diffusion of the pair of substitutional Mg and a vacancy on Al sites along the (211) twin boundary in θ-CuAl2 was studied in RPBE (remark: not checked against measurements), where its segregation energy referenced to the identical defect in bulk CuAl₂ (negative values favor segregation) equals -0.43 eV.

Within PBEsol, the band of the antisymmetric C-H stretch of CH3 bonded to Ga (4 modes per cell) at the reacting site after the step O-SiMe3* + GaMe3 → O-GaMe2* + SiMe4 (earlier: SiMe3(NMe2) binds at O-H and loses NMe2 as HNMe2) on (101)-oriented alpha-cristobalite SiO₂ with 4.9 Q3 Si-OH surface sites per nm² (cell area 1.6 nm²) (remark: such values missed their lab check in r2SCAN+rVV10; the product may have lower forms) is found to have a harmonic vibrational frequency (intensity-weighted average) of 3055 1/cm.

Within r2SCAN, interstitial F in amorphous In-Ga-Zn oxide (In:Ga:Zn = 3:1:1) (at a site where it rests at charge -1 as a fluoride ion, with F bonded to In at 2.17 Å, In at 2.29 Å, In at 2.35 Å, Fermi level at the conduction band minimum, against ½F2) (remark: a learned potential made the glass; not checked against measurements; one site in one model) is found to have a charged-state formation energy (q = -1) of -3.09 eV.

Within rev-vdW-DF2 + harmonic transition-state theory, oxygen in-diffusion at the Si/Ti-terminated C54-TiSi₂(131) surface (axes a < b < c, the most weakly bound atom of an adsorbed layer of 5.4 O atoms/nm² (4 per cell), with the others left on the surface, from its most stable site on the surface to that up to 2.15 Å deep) (remark: not checked against measurements; a lower route may have been missed; the saddle leads to a state with another adatom moved) is found to have a lg(k/s⁻¹) at 200 °C of -5.1, a lg(k/s⁻¹) at 300 °C of -2.0 and a lg(k/s⁻¹) at 400 °C of 0.2.

Within RPBE//rev-vdW-DF2, the reaction AlH(N(CH3)2)2* → Al(N(CH3)2)2* + H* on Al-terminated D023-ZrAl3(110) is found to have an E_TS − E_IS, with the adsorbed reactant as initial state of 0.35 eV and an energy of the activated complex relative to the reactant in the gas phase of -1.42 eV.

Within LAK on r2SCAN geometries, an O atom (bonded to 3 In and 1 Zn; 2.58 Å from the defect) at interstitial H (charge +1; as a hydroxyl; nearest metals In at 2.4 Å, In at 2.6 Å, Zn at 2.8 Å, In at 2.8 Å and In at 2.8 Å) in amorphous oxide of In and Zn in the atomic ratio 5:1 (remark: such values missed their lab check; a learned potential made the glass) is found to have a ¹⁷O QCC (C_Q) of 2.80 MHz.

Within r2SCAN, W replacing Si in orthorhombic titanium monosilicide (Pnma, No. 62) is found to have a QTAIM atomic charge q(W) of -1.00 e, a W magnetic moment of 0 Bohr magnetons, a relaxation volume ΔV_rel of 8.0 Å³, a closest W-Ti contact of 2.52 Å and a closest W-Si contact of 2.53 Å.

Within DD-PBE0 on HSE06 geometries, Zn on Ga's site next to interstitial Li in β-Ga2O3 (C2/m) (charge +1, spin 1/2, on the Ga site with 4 O at a mean 1.84 Å, about C1 symmetry, nucleus: O with 2 Ga at 1.90 to 2.01 Å and 1 Zn at 1.92 Å, with the most spin) is found to have a ¹⁷O isotropic hyperfine coupling constant of -81.8 MHz, a ¹⁷O dipolar hyperfine coupling T (A∥ = a_iso + 2T) of -101 MHz, a ¹⁷O quadrupolar coupling constant C_Q of -8.16 MHz and a Voronoi atomic spin population ρ of 0.631 electrons.

C on O's site next to La on Zr's site in monoclinic ZrO2 (P21/c) (charge 0, spin 1/2, on the O site with 4 Zr at a mean 2.21 Å, about C1 symmetry, nucleus: O with 4 Zr at 2.20 to 2.24 Å, 2.72 Å from the atom with the most spin) was studied in DD-PBE0 on HSE06 geometries, where its ¹⁷O isotropic hyperfine coupling constant equals -4.64 MHz, its ¹⁷O dipolar hyperfine coupling T (A∥ = a_iso + 2T) equals -2.25 MHz, its ¹⁷O quadrupolar coupling constant C_Q equals 0.69 MHz and its Voronoi atomic spin population ρ equals 0.013 electrons.

a Ge3≡Ge• dangling bond near the GeO₂/Ge(110) interface (0.8 Å into the Ge from interface 2, total charge 0, reaction: Ge• + H2 → Ge-H + H) was studied in RPBE (remark: one path at one site in one model; the released atom ends up bonded, not free; not checked against measurements), where its energy barrier from the initial state to the transition state equals 1.42 eV, its activation energy for the reverse reaction, E_a,r equals 0.88 eV and its energy difference between final and initial states, E_f − E_i equals 0.54 eV.

the vapor-phase conversion of SiHCl(CH₃)₂ and AlH₃ into SiH₂ClCH₃ and AlH₂(CH₃) by exchange of ligands was studied in ωB97X-D3(BJ), where its ΔS‡ (298 K, 1 bar, singlet path, vs. separated reactants) equals -159.7 J/(mol K) and its ΔE_ZPE (singlet TS minus separated reactants) equals 14.5 kJ mol⁻¹.

Within HSE06 on r2SCAN+rVV10 geometries, Pca2₁ ZrO₂ with 3.12% Be on cation sites, compensated by vacancies on 1.56% of O sites (polar-phase (001) in-plane lattice, ε_∥ = +2%, this phase in its lowest-energy epitaxial orientation, single quasirandom Zr₃₁BeO₆₃ supercell) (remark: not checked against measurements) is found to have a computed E_g (counting any defect levels) of 5.18 eV.

O at an interstitial site adjacent to F at an interstitial site in germanium (at the measured lattice, charge +1, Cs symmetry, local vibrational mode: the 2nd highest of 4) was studied in r2SCAN, where its fraction of the mode's kinetic energy localized on the defect's O atom equals 0.66, its squared amplitude of the normalized mass-weighted eigenvector on a Ge atom 1.76 Å from the defect O equals 0.14, its squared amplitude of the normalized mass-weighted eigenvector on a Ge atom 1.82 Å from the defect O equals 0.11, its fraction of the mode's kinetic energy localized on the defect's F atom equals 0.09 and its vibration angle of the defect's O atom from a ⟨111⟩ direction equals 3 °.

Within DD-RSH-CAM, Au replacing Al in cubic ordered In₀.₂₅Al₀.₇₅P (P4̄3m, No. 215) (alloy with ordered site occupancies) (remark: spin-orbit coupling matters here, and is left out; less sure for a partly filled d or f shell) is found to have a (+/0) charge transition level above the VBM of 0.36 eV, a (+/0) charge transition level below the CBM of 2.19 eV, a (0/-) charge transition level above the VBM of 1.00 eV, a (0/-) charge transition level below the CBM of 1.54 eV, a (-/2-) charge transition level above the VBM of 1.49 eV and a (-/2-) charge transition level below the CBM of 1.06 eV.

the aqueous cleavage of the Si-As bond of SiH2(OH)-AsH2 (a cluster model of arsenic-doped silicon) by water (helped by H3PO4) (explicit solvation by 3 extra waters, 1 molar etchant, direct channel, not via an adduct) was studied in LC-ωPBE-D3(BJ)/SMD//B3LYP-D4 (remark: this method missed its lab check; the change with temperature is unreliable), where its lg(k/s⁻¹) per bond from Eyring theory at 80 °C and c(etchant) = 1 mol/L equals 1.3 and its lg(k/s⁻¹) per bond from Eyring theory at 160 °C and c(etchant) = 1 mol/L equals 1.6.

gaseous (CH2SiH3)2 (name: 1,4-disilabutane) was studied in G0W0@ωB97X-D3(BJ)//ωB97X-D3(BJ), where its negative of the energy of occupied level 1 relative to vacuum, counted from the highest, degenerate levels grouped equals 10.4 eV, its negative of the energy of occupied level 2 relative to vacuum, counted from the highest, degenerate levels grouped equals 12.3 eV, its negative of the energy of occupied level 3 relative to vacuum, counted from the highest, degenerate levels grouped equals 12.3 eV, its negative of the energy of occupied level 4 relative to vacuum, counted from the highest, degenerate levels grouped equals 13.3 eV, its negative of the energy of occupied level 5 relative to vacuum, counted from the highest, degenerate levels grouped equals 13.3 eV and its negative of the energy of occupied level 6 relative to vacuum, counted from the highest, degenerate levels grouped equals 13.7 eV.

Within r2SCAN + Kubo-Greenwood on PBEsol geometries, randomly placed Al vacancies in cubic ruthenium aluminide (Pm3̄m, No. 221) (2.8 per 100 lattice sites, i.e. 6% of the Al sublattice, ferromagnetic initialization, static lattice, directionally averaged) (remark: this functional tends to overestimate metals' moments; relaxed without spin) is found to have a spin-resolved residual resistivity for spin aligned with the starting magnetization of 31 micro-ohm cm and a ρ_0↓ (↓ = spin antiparallel to the starting moments) of 51 micro-ohm cm.

Br hopping between interstitial positions in cubic aluminum (Fm3̄m, No. 225) was studied in RPBE + harmonic transition-state theory on rescaled r2SCAN geometries and vibrations (remark: not checked against measurements; the small cell strains the interstitial, raising its energy; the small cell strains the saddle, raising its energy; the barrier differs much at the rougher settings that chose the path; most of the impurity would be trapped at vacancies, so a measured diffusivity would be lower), where its log₁₀[D(100 °C)/(m² s⁻¹)] equals -10.2, its log₁₀[D(400 °C)/(m² s⁻¹)] equals -8.4, its log₁₀[D(800 °C)/(m² s⁻¹)] equals -7.6, its apparent activation energy of the diffusion coefficient at 400 °C equals 0.29 eV and its log10 of the diffusion pre-exponential factor D_0 (m²/s) at 400 °C equals -6.2.

Ta migration by the interstitial mechanism in zinc-blende InP (F-43m) (path: the lowest for long-range travel, charge +4) was studied in r2SCAN (remark: this method missed its lab check), where its E_m(ΔV/V_0 = -1.5%, hydrostatic strain) equals 1.911 eV, its E_m(ΔV/V_0 = +1.5%, hydrostatic strain) equals 1.843 eV, its migration energy at -2% biaxial strain in the (001) plane for the most favorable orientation equals 1.926 eV, its migration energy at +2% biaxial strain in the (001) plane for the most favorable orientation equals 1.827 eV, its E_m under [110] uniaxial stress at -1% strain (most favourable orientation) equals 1.885 eV and its E_m under [110] uniaxial stress at +1% strain (most favourable orientation) equals 1.865 eV.

An O atom (bonded to 2 In and 1 Ga; 3.51 Å from the defect) at an O vacancy with one H 2.3 Å away (charge -1; as H on metal; the missing O was bonded to 1 In and 2 Ga; the metals nearest to the vacant site are Ga at 1.7 Å, In at 1.7 Å, Ga at 2.2 Å, Zn at 3.2 Å and In at 3.2 Å) in amorphous phase of In-Ga-Zn-O with 2:1:1 cation stoichiometry was studied in r2SCAN (remark: such values missed their lab check; a learned potential made the glass; it may ionize in a larger cell; metals trap two of the electrons, and in HSE06 such forms are almost never as stable as charge +1), where its ¹⁷O QCC (C_Q) equals 5.25 MHz and its quadrupolar asymmetry parameter η_Q equals 0.34.

Within HSE06, an N dangling bond (backed by two Si) with added F near the interface of Si3N4 on the polar faces of GaN (1.8 Å into the amorphous Si3N4 from interface 2, the N face, (000-1), of GaN against Si3N4) (remark: one site in one model; a lower structure may be missing; the passivant doesn't stay bonded at the defect; the defect moves or rebonds away from this site; this method missed its lab check) is found to have a -1/-2 trap level above the GaN valence band edge of 1.78 eV.

antipolar orthorhombic (Pbca) HfO2 with Er on 6.25% of the cation sites and compensating vacancies on 1.56% of the O sites (clamped to the polar phase's (111) plane at +2% biaxial strain, in its own lowest orientation, one quasi-random Hf30Er2O63 cell) was studied in HSE06 on r2SCAN+rVV10 geometries (remark: not checked against measurements), where its energy above the polar Pca2_1 film equals -6.4 meV per formula unit.

An O atom (bonded to 2 In, 1 Ga and 1 Zn; 2.71 Å from the defect) at interstitial H (charge +1; as a hydroxyl; nearest metals Zn at 2.4 Å, In at 2.5 Å, Zn at 2.7 Å, In at 2.8 Å and Ga at 2.8 Å) in amorphous phase of In-Ga-Zn-O with 3:1:2 cation stoichiometry was studied in LAK on r2SCAN geometries (remark: such values missed their lab check; a learned potential made the glass), where its ¹⁷O QCC (C_Q) equals 3.03 MHz.

a bilayer of GaSe-type GaInSe2 (Se-Ga-In-Se from the bottom) in AbbA CbbC stacking (stacking order: bottom → top, anions: uppercase) was studied in LDA (remark: not checked against measurements), where its energy referenced to the AbbA BaaB stacking configuration equals -2.16 meV per unit cell, its vertical separation between the closest atomic planes of neighboring layers equals 2.928 Å, its electrostatic potential jump from the vacuum below to the vacuum above equals -465.6 mV, its interlayer C-mode frequency (rigid-layer approximation) equals 15.0 1/cm and its rigid-layer breathing mode frequency equals 23.2 1/cm.

Within DD-r2SCAN, H at an interstitial site adjacent to Ta replacing Hf in ordered Hf₀.₅Zr₀.₅O₂ (Pc, No. 7) (M_tot = 1 μ_B at q = +1, M_tot = 0 μ_B at q = 0, metastable state at q = +1) (remark: one charge is never the lowest (negative U); a lower electronic state was found; one vibration describes it poorly; such barriers missed their lab check, and real ones can be far lower) is found to have an electron capture barrier E_b (classical, CCD, initial charge state q = +1) of 0.06 eV and a Marcus barrier for electron capture in charge state +1 of 0.00 eV.

Within r2SCAN, ZnO (space group P6_3mc) doped with 5.9×10²⁰ cm⁻³ of Sc replacing 1.39% of the Zn atoms (neutral dopants in a periodic supercell, undoped r2SCAN lattice parameters, without SOC) (remark: the same calculation in HSE06 missed its lab check) is found to have a Burstein–Moss shift of the undoped host at the same electron concentration in the rigid-band approximation of 0.956 eV, an electron optical mass (pristine host, rigid-band model, same carrier concentration) of 0.395 m₀ and an unscreened free-carrier plasma energy from rigid filling of the undoped host's conduction bands to the same electron concentration of 1.43 eV.

the reaction MoCl4(g) + 6 Si2Cl6(g) → MoSi2(s) + 10 SiCl4(g) was studied in rev-vdW-DF2 (remark: this method missed its lab check, putting depositions too far uphill), where its ΔE_rxn (electronic) equals -4.43 eV, its Gibbs reaction energy at 200 °C, all gases at 1 bar each equals -5.76 eV, its Gibbs reaction energy at 300 °C, all gases at 1 bar each equals -5.99 eV and its Gibbs reaction energy at 400 °C, all gases at 1 bar each equals -6.21 eV.

Within r2SCAN+rVV10, a shorted capacitor of wurtzite Al0.67Sc0.33N (0001) between Ru(0001) electrodes (8 cation planes thick, ordered alloy with zigzag chains of the rarer cation, hcp Ru strained to fit the film, abrupt single-domain model, with 1/3 N added for each outermost cation at its top interface, polarized away from the top interface) (remark: not checked against measurements) is found to have a P_⊥(mid-film)/P_⊥(bulk) of 99 %.

the gas-phase dissociation Ru(CO)2(tBu-dad) → Ru(CO)2 + tBu-dad (tBu-dad: 1,4-di-tert-butyl-1,4-diazabutadiene) was studied in B2GP-PLYP-D3(BJ)//ωB97X-D3(BJ) (remark: not checked against measurements; a ground state's spin is unsure), where its bond dissociation energy at 0 K equals 2.76 eV.

Within transition-state theory on RPBE with r2SCAN+rVV10's prefactor, an isolated In adatom at the A-type step (square microfacet) of Ir(111) (remark: the same calculation in r2SCAN+rVV10 missed its lab check on barriers) is found to have a jump rate per path parallel to the step at its foot, 25 °C of 250000 s⁻¹, a jump rate per path parallel to the step at its foot, 100 °C of 6.7e+06 s⁻¹, a jump rate per path parallel to the step at its foot, 250 °C of 2.8e+08 s⁻¹ and a jump rate per path parallel to the step at its foot, 400 °C of 2.3e+09 s⁻¹.

The reaction Al(Me2amd)2* + F* + H(Me2amd)(g) → Al(Me2amd)3* + HF(g) (Me2amd = N,N'-dimethylacetamidinate) at a top Al atom (originally bonded to 5 F) on α-phase AlF₃(112̄0) (1.39 nm² surface cell) was studied in rev-vdW-DF2//r2SCAN+rVV10 (remark: not checked against measurements; a state may be metastable), where its reaction energy of the ligand's uptake equals 1.66 eV.

Ge on Te's site in Mg3CdTe4 (P-43m) (an ordered alloy, in the growth that favours it most, with chemical potentials relative to the elements of 0 eV for Ge and -1.03 eV for Te) was studied in r2SCAN+rVV10 with HSE06 band edges (remark: not checked against measurements), where its formation energy (E_F = E_g/2) equals 2.76 eV.